Calculated properties

Rh3Ga [I4/mmm] by DFT-LDA (remark: doubtful: it includes the strain energy of another functional's geometry) -> formation energy -0.32 eV/atom